Calculated properties

monoclinic Sr2YFeO6 (space group P2_1/c, No. 14); r2SCAN+U; calculated least direct gap: 1.18 eV; calculated band gap with spin-orbit coupling: 1.18 eV